DFT results

## 180°-rotated stack of CdI2-type monolayer ZnBr2 on monolayer PtSe2 with AbC BaC registry, sites lettered from the bottom, anions in capitals, strained to a common lattice
optB86b-vdW results
remark: not checked against measurements; sensitive to the choice of valence shells
total energy relative to the AbC AcB stacking: -2.65 meV per unit cell
vertical separation between the closest atomic planes of neighboring layers: 3.186 angstrom

## HfSSe (Se-Hf-S from the top) on HfS2 in the AbC CbA stacking, sites lettered from the bottom, anions in capitals, strained to a common lattice
HSE06-D3(BJ) on r2SCAN+rVV10 geometries results
remark: not checked against measurements; sensitive to the layer spacing, which this method didn't relax
total energy relative to the AbC AcB stacking: 97.41 meV per unit cell

## MgCl2 layer stacked antiparallel on PtS2 in the AbC CbA configuration, sites lettered from the bottom, anions in capitals, strained to a common lattice
rev-vdW-DF2 results
remark: not checked against measurements
total energy relative to the AbC AcB stacking: 55.70 meV per unit cell
vertical separation between the closest atomic planes of neighboring layers: 3.649 angstrom
electrostatic potential step Δφ across the slab (vacuum above minus below): 87.6 mV

## ZrS2-supported PtSSe layer (Se-Pt-S upward) in AbC BaC registry, sites lettered from the bottom, anions in capitals, strained to a common lattice
HSE06-D3(BJ) on r2SCAN+rVV10 geometries results
remark: not checked against measurements; sensitive to the layer spacing, which this method didn't relax
total energy relative to the AbC AcB stacking: 20.83 meV per unit cell

## bilayer of BiTeCl (Te-Bi-Cl from the bottom) with its upper layer shifted 1/6 of the cell's long diagonal from AbC CbA stacking, sites lettered from the bottom, anions in capitals, AbC AcB is at 1/3
r2SCAN+rVV10 results
remark: not checked against measurements
total energy relative to the AbC AcB stacking: 54.53 meV per unit cell
vertical separation between the closest atomic planes of neighboring layers: 3.565 angstrom
electrostatic potential step Δφ across the slab (vacuum above minus below): -1952.1 mV

## HfSe2-supported ZrSSe layer (Se-Zr-S upward) in AbC BaC registry, sites lettered from the bottom, anions in capitals, strained to a common lattice
DFT (LDA) results
remark: not checked against measurements
total energy relative to the AbC AcB stacking: -0.04 meV per unit cell
vertical separation between the closest atomic planes of neighboring layers: 2.947 angstrom
electrostatic potential step Δφ across the slab (vacuum above minus below): -102.1 mV
interlayer shear mode of rigid layers: 14.2 cm-1
rigid-layer compressional mode frequency: 33.8 cm-1

## SnSSe (Se-Sn-S from the top) on SnS2 in the AbC CbA stacking, sites lettered from the bottom, anions in capitals, strained to a common lattice
rev-vdW-DF2 results
remark: not checked against measurements; sensitive to the choice of valence shells
total energy relative to the AbC AcB stacking: 85.40 meV per unit cell
vertical separation between the closest atomic planes of neighboring layers: 3.707 angstrom

## ZrSSe (Se-Zr-S from the top) on ZrS2 in the AbC CbA stacking, sites lettered from the bottom, anions in capitals, strained to a common lattice
r2SCAN+rVV10 results
remark: not checked against measurements
total energy relative to the AbC AcB stacking: 62.01 meV per unit cell
vertical separation between the closest atomic planes of neighboring layers: 3.560 angstrom
electrostatic potential step Δφ across the slab (vacuum above minus below): -53.3 mV

## SnSSe (S-Sn-Se from the top) on HfSe2 in the AbC CbA stacking, sites lettered from the bottom, anions in capitals, strained to a common lattice
HSE06-D3(BJ) on r2SCAN+rVV10 geometries results
remark: not checked against measurements; sensitive to the layer spacing, which this method didn't relax
total energy relative to the AbC AcB stacking: 125.10 meV per unit cell

## an antiparallel bilayer of MgBr2 midway between AbC AcB and AbC BaC stacking, sites lettered from the bottom, anions in capitals
HSE06-D3(BJ) on r2SCAN+rVV10 geometries results
remark: not checked against measurements; sensitive to the layer spacing, which this method didn't relax
total energy relative to the AbC AcB stacking: 13.61 meV per unit cell

## a bilayer of PtSSe (S-Pt-Se from the bottom) in AbC CbA stacking, sites lettered from the bottom, anions in capitals
DFT (LDA) results
remark: not checked against measurements
total energy relative to the AbC AcB stacking: 120.43 meV per unit cell
vertical separation between the closest atomic planes of neighboring layers: 3.658 angstrom
electrostatic potential step Δφ across the slab (vacuum above minus below): 1241.4 mV

## anti-aligned MgBr2-on-ZrSe2 bilayer in the AbC BaC registry, sites lettered from the bottom, anions in capitals, strained to a common lattice
rev-vdW-DF2 results
remark: not checked against measurements; sensitive to the choice of valence shells
total energy relative to the AbC AcB stacking: 9.60 meV per unit cell
vertical separation between the closest atomic planes of neighboring layers: 3.236 angstrom

## vertically stacked bilayer of SnSSe over ZrSe2 (SnSSe ordered Se-Sn-S from below) at the midway point between AbC AcB and AbC BaC stacking, sites lettered from the bottom, anions in capitals, strained to a common lattice
optB86b-vdW results
remark: not checked against measurements; sensitive to the choice of valence shells
total energy relative to the AbC AcB stacking: 24.12 meV per unit cell
vertical separation between the closest atomic planes of neighboring layers: 3.149 angstrom